Calculations on SnHfSi2O8 [C2] with SevenNet-0 (machine-learned potential) yield a lowest zone-centre optic mode frequency (negative when imaginary) of 24.31 cm-1. Calculations on InP (under biaxial strain of +3% in the (001) plane) with Vashishta (force field) yield a lowest zone-centre optic mode frequency (negative when imaginary) of 294.9 cm-1. With PBE, we obtain for AgF<sub>2</sub>Li [R-3m] (uniaxial strain ∥ [1-100]: -3%, transverse dimensions constant) a lowest zone-centre optic mode frequency (negative when imaginary) of 85.42 cm-1, an average high-frequency dielectric constant of 3.929 and a mean long-wavelength refractive index of 1.982. Calculations on AlN<sub>2</sub>Sc [P-6m2] with PBE yield a lowest zone-centre optic mode frequency (negative when imaginary) of -153.2 cm-1. Calculations on Si [C2/m] (uniaxial strain ∥ [100]: +3.6%, transverse dimensions constant) with GFN1-xTB (tight binding) yield a lowest zone-centre optic mode frequency (negative when imaginary) of 94.97 cm-1. With MACE-MPA-0+D3(BJ) (machine-learned potential), we obtain for ZrSe2 [P-3m1] (+1% uniaxial strain along [1-100]) a lowest zone-centre optic mode frequency (negative when imaginary) of 127.8 cm-1. With PBE+D3, we obtain for trigonal BaSi2 [P-3m1] (+1.5% shear strain between [11-20] and [0001]) a lowest zone-centre optic mode frequency (negative when imaginary) of 132.8 cm-1. Calculations on In2GaN3 [Imm2] with SevenNet-0 (machine-learned potential) yield a lowest zone-centre optic mode frequency (negative when imaginary) of 101.0 cm-1. With GFN1-xTB (tight binding), we obtain for wurtzite AsIn [P6<sub>3</sub>mc] a lowest zone-centre optic mode frequency (negative when imaginary) of 14.82 cm-1. Calculations on Al2NP [P-6m2] with LDA yield a lowest zone-centre optic mode frequency (negative when imaginary) of -310.4 cm-1. With PBE, we obtain for rutile O<sub>2</sub>Sn a lowest zone-centre optic mode frequency (negative when imaginary) of 109.9 cm-1. Calculations on Al<sub>2</sub>Au<sub>2</sub>Th [P4/nmm] (under biaxial strain of +0.75% in the (110) plane) with PBEsol yield a lowest zone-centre optic mode frequency (negative when imaginary) of 52.98 cm-1. With PET-MAD-S 1.6 (machine-learned potential), we obtain for HgGa5 [P-6m2] a lowest zone-centre optic mode frequency (negative when imaginary) of -27.81 cm-1. With PBE, we obtain for CdPt<sub>2</sub> [Fd-3m] a lowest zone-centre optic mode frequency (negative when imaginary) of -52.11 cm-1. Calculations on K2PtH4 [I4/mmm] with PBEsol yield a lowest zone-centre optic mode frequency (negative when imaginary) of 94.67 cm-1, an average high-frequency dielectric constant of 2.960, a mean long-wavelength refractive index of 1.720 and an optical anisotropy Δn (n<sub>e</sub> − n<sub>o</sub>) of -0.061. With AM05, we obtain for palladinite (OPd) a lowest zone-centre optic mode frequency (negative when imaginary) of 154.3 cm-1.